First-principles data

Task: estimate the vdW-DF2 result for rhombohedral Cu2MoCl6 (space group R3, rhombohedral) (remark: doubtful: it includes the strain energy of another functional's geometry).
Answer: formation energy from the elements -0.97 eV per atom